First-principles data

r2SCAN gives polar orthorhombic HfO2 (space group 29) with cation-site Ba at 3.12% and compensating O vacancies on 1.56% of the O sublattice ((111) film at -2% biaxial strain, one quasi-random Hf31BaO63 cell) (remark: not checked against measurements) a mean static dielectric constant at fixed strain of 20.9, a static dielectric constant normal to the film at fixed strain of 22.6, an average high-frequency dielectric constant ε_∞ of 4.70, a static dielectric constant along the long a axis at fixed strain of 18.7, a static dielectric constant along b at fixed strain of 21.6 and a static dielectric constant along the polar c axis at fixed strain of 22.3. r2SCAN+rVV10 predicts that monoclinic (P21/c) Hf0.5Zr0.5O2 with Y on 6.25% of the cation sites and Ta on 6.25% of the cation sites (clamped to the polar phase's (001) plane at +2% biaxial strain, in its own lowest orientation, one quasi-random Hf14Zr14Y2Ta2O64 cell) (remark: not checked against measurements) has a mean static dielectric constant at fixed strain of 18.9, a clamped out-of-plane static permittivity, with the long and twofold axes both in the film plane of 21.6, an average high-frequency dielectric constant ε_∞ of 4.71, a lowest principal static κ at fixed strain of 15.7, an intermediate principal value of the clamped static dielectric tensor of 19.3 and an ε_max^S (static, largest principal value) of 21.7. r2SCAN+rVV10 predicts that polar orthorhombic ZrO2 (space group 29) with cation-site Er at 6.25% and compensating O vacancies on 1.56% of the O sublattice ((001) film at 0% biaxial strain, one quasi-random Zr30Er2O63 cell) (remark: not checked against measurements) has a mean static dielectric constant at fixed strain of 25.1, a static dielectric constant normal to the film at fixed strain of 28.0, an average high-frequency dielectric constant ε_∞ of 4.98, a static dielectric constant along the long a axis at fixed strain of 21.1, a static dielectric constant along b at fixed strain of 26.3 and a static dielectric constant along the polar c axis at fixed strain of 28.0. HSE06 predicts that polar orthorhombic (Pca21) HfO2 with Be on 3.12% of the cation sites and compensating vacancies on 1.56% of the O sites (stress-free, one quasi-random Hf31BeO63 cell) has a mean static dielectric constant at fixed strain of 21.0, a static dielectric constant along the long a axis at fixed strain of 18.2, a static dielectric constant along b at fixed strain of 22.5 and a static dielectric constant along the polar c axis at fixed strain of 22.1. LDA predicts that CaTiO3 in the perovskite structure with 4 La and 4 Al substituting for Ca and Ti, respectively, per 8 f.u. (one quasi-random cell, stress-free, space group P1, pseudocubic axes a ≤ b ≤ c, single domain at 0 K and fixed strain) (remark: the same calculation in r2SCAN+rVV10 missed its lab check; the perovskite cell's tilts and polarity may come from its cation order; r2SCAN+rVV10 overestimates undoped CaTiO3's permittivity) has an orientationally averaged static dielectric constant of 41.4, a static dielectric constant along a of 42.2, a static permittivity in the b direction of 37.8 and a static dielectric constant along c of 44.1. PBEsol predicts that BaTiO3 (perovskite, 8 f.u.) with 1 Y-for-Ti and 1 Nb-for-Ti substitutions (lowest arrangement found, stress-free, space group Cm, pseudocubic axes a ≤ b ≤ c, single domain at 0 K and fixed strain) (remark: the same calculation in r2SCAN+rVV10 missed its lab check; the cell is polar, so this may be a frozen ferroelectric's response) has an orientationally averaged static dielectric constant of 41.7, a static dielectric constant along a of 48.4, a static permittivity in the b direction of 48.4 and a static dielectric constant along c of 28.1. r2SCAN predicts that Pca2_1 ZrO2 with 12.5 cat.% Y filling consecutive cation layers one by one along the a axis and compensating V_O on 3.12% of O sites (stress-free, Zr28Y4O62 cell) (remark: the polar phase is strongly distorted) has a mean static dielectric constant at fixed strain of 31.6, an average high-frequency dielectric constant ε_∞ of 4.86, a static dielectric constant along the long a axis at fixed strain of 23.2, a static dielectric constant along b at fixed strain of 33.9 and a static dielectric constant along the polar c axis at fixed strain of 37.7. HSE06 predicts that nitrogen-doped polar orthorhombic ZrO2 (space group Pca2_1), N on 6.25% of anion sites, compensating V_O on 3.12% of O sites (stress-free, Zr32O58N4 cell) (remark: the polar phase is strongly distorted; a more distorted form of the stress-free polar phase is lower) has a mean static dielectric constant at fixed strain of 27.0, a static dielectric constant along the long a axis at fixed strain of 21.9, a static dielectric constant along b at fixed strain of 29.3 and a static dielectric constant along the polar c axis at fixed strain of 29.9. r2SCAN+rVV10 predicts that polar orthorhombic ZrO2 (space group 29) with cation-site La at 6.25% and compensating O vacancies on 1.56% of the O sublattice ((111) film at -2% biaxial strain, one quasi-random Zr30La2O63 cell) (remark: not checked against measurements) has a mean static dielectric constant at fixed strain of 26.2, a static dielectric constant normal to the film at fixed strain of 28.5, an average high-frequency dielectric constant ε_∞ of 5.00, a static dielectric constant along the long a axis at fixed strain of 22.4, a static dielectric constant along b at fixed strain of 25.9 and a static dielectric constant along the polar c axis at fixed strain of 30.4. r2SCAN+rVV10 gives polar orthorhombic (Pca21) Hf0.5Zr0.5O2 with Ge on 9.38% of the cation sites (stress-free, one quasi-random Zr15Hf14Ge3O64 cell) a mean static dielectric constant at fixed strain of 26.3, a static dielectric constant along the long a axis at fixed strain of 19.4, a static dielectric constant along b at fixed strain of 29.1 and a static dielectric constant along the polar c axis at fixed strain of 30.5. r2SCAN predicts that polar orthorhombic ZrO2 (space group 29) with cation-site Sr at 3.12% and compensating O vacancies on 1.56% of the O sublattice ((001) film at -3% biaxial strain, one quasi-random Zr31SrO63 cell) (remark: not checked against measurements) has a mean static dielectric constant at fixed strain of 23.6, a static dielectric constant normal to the film at fixed strain of 27.4, an average high-frequency dielectric constant ε_∞ of 4.99, a static dielectric constant along the long a axis at fixed strain of 20.0, a static dielectric constant along b at fixed strain of 23.3 and a static dielectric constant along the polar c axis at fixed strain of 27.4. LDA predicts that (La, P) co-doped monoclinic Hf0.5Zr0.5O2 (P21/c) with 6.25% La and 6.25% P on the cation sites (stress-free, one quasi-random Hf14Zr14La2P2O64 cell) has a mean static dielectric constant at fixed strain of 18.8, a lowest principal static κ at fixed strain of 16.2, an intermediate principal value of the clamped static dielectric tensor of 18.2 and an ε_max^S (static, largest principal value) of 22.0. r2SCAN+rVV10 gives tetragonal (P42/nmc) Hf0.5Zr0.5O2 with Cd on 3.12% of the cation sites and compensating vacancies on 1.56% of the O sites (stress-free, one quasi-random Zr16Hf15CdO63 cell) (remark: this method missed its lab check) a mean static dielectric constant at fixed strain of 59.2, a lowest principal static κ at fixed strain of 19.1, an intermediate principal value of the clamped static dielectric tensor of 68.4 and an ε_max^S (static, largest principal value) of 90.0. LDA gives tetragonal (P42/nmc) ZrO2:Yb with Yb at a cation-site fraction of 18.8% and compensating V_O at an O-site fraction of 4.69% (stress-free, one quasi-random Zr26Yb6O61 cell) (remark: the same calculation in r2SCAN+rVV10 missed its lab check; the tetragonal cell is distorted, and is tetragonal only on average; nearer to cubic than to tetragonal) a mean static dielectric constant at fixed strain of 31.1, a lowest principal static κ at fixed strain of 28.2, an intermediate principal value of the clamped static dielectric tensor of 29.3 and an ε_max^S (static, largest principal value) of 35.7. HSE06 gives polar orthorhombic (Pca21) Hf0.5Zr0.5O2 with Se on 3.12% of the anion sites (stress-free, one quasi-random Hf16Zr16O62Se2 cell) a mean static dielectric constant at fixed strain of 25.1, a static dielectric constant along the long a axis at fixed strain of 21.6, a static dielectric constant along b at fixed strain of 25.6 and a static dielectric constant along the polar c axis at fixed strain of 28.0. r2SCAN gives monoclinic (P21/c) ZrO2 with Ca on 3.12% of the cation sites and compensating vacancies on 1.56% of the O sites (clamped to the polar phase's (001) plane at +1% biaxial strain, in its own lowest orientation, one quasi-random Zr31CaO63 cell) (remark: not checked against measurements) a mean static dielectric constant at fixed strain of 20.8, a clamped out-of-plane static dielectric constant with the long axis normal to the film and the 2-fold axis in-plane of 17.4, an average high-frequency dielectric constant ε_∞ of 4.81, a lowest principal static κ at fixed strain of 17.1, an intermediate principal value of the clamped static dielectric tensor of 22.6 and an ε_max^S (static, largest principal value) of 22.9.